Compound	Space group	System	Functional	Remark	Result
baddeleyite (ZrO2)	-	La_Zr–H_i complex, charge +1, spin 1/2, about C1 symmetry, nucleus: O with 1 O at 2.10 Å and 4 Zr at 2.22 to 2.45 Å, 2.1 Å from the atom with the most spin	HSE06 hybrid DFT	a lower, rearranged state exists	isotropic hyperfine interaction with the oxygen-17 nucleus -73.8 MHz; axial component of the ¹⁷O hyperfine tensor, (A∥ − A_iso)/2 -73.1 MHz; ¹⁷O quadrupole coupling constant -7.19 MHz; asymmetry parameter of the electric-field-gradient (EFG) tensor 0.03; spin-up minus spin-down electron count in the atom's Voronoi cell 0.452 electrons; s-projected spin magnetization within the atom's PAW sphere 0.012 electrons
α-Al2O3	R-3c	Zn on Al's site next to Zn on Al's site, charge 0, spin 1, about Ci symmetry, nucleus: O with 3 Al at 1.83 to 1.97 Å and 1 Zn at 2.10 Å, 2.61 Å from the atom with the most spin, mean of 2 alike	PBEsol on HSE06 geometries	HSE06, which gave the structure, may spread the hole too far	isotropic hyperfine interaction with the oxygen-17 nucleus -3.18 MHz; axial component of the ¹⁷O hyperfine tensor, (A∥ − A_iso)/2 -5.91 MHz; ¹⁷O quadrupole coupling constant 1.81 MHz; spin-up minus spin-down electron count in the atom's Voronoi cell 0.074 electrons
m-HfO2	-	Te_O defect, charge +1, spin 1/2, on the O site with 3 Hf at a mean 2.08 Å, about C1 symmetry, nucleus: O with 3 Hf at 2.04 to 2.29 Å, 2.63 Å from the atom with the most spin	HSE06 hybrid DFT	this charge is never the stable one	isotropic hyperfine interaction with the oxygen-17 nucleus -24.1 MHz; axial component of the ¹⁷O hyperfine tensor, (A∥ − A_iso)/2 -16.6 MHz; ¹⁷O quadrupole coupling constant -0.63 MHz; asymmetry parameter of the electric-field-gradient (EFG) tensor 0.63; spin-up minus spin-down electron count in the atom's Voronoi cell 0.103 electrons; s-projected spin magnetization within the atom's PAW sphere 0.003 electrons
α-quartz SiO2	P3221	Al_Si–S_O complex, charge +2, spin 1/2, about C1 symmetry, nucleus: O with 1 S at 1.58 Å and 1 Si at 1.74 Å, 1.58 Å from the atom with the most spin	PBEsol on HSE06 geometries	-	isotropic hyperfine interaction with the oxygen-17 nucleus -9.61 MHz; axial component of the ¹⁷O hyperfine tensor, (A∥ − A_iso)/2 -30.1 MHz; ¹⁷O quadrupole coupling constant -9.18 MHz; spin-up minus spin-down electron count in the atom's Voronoi cell 0.173 electrons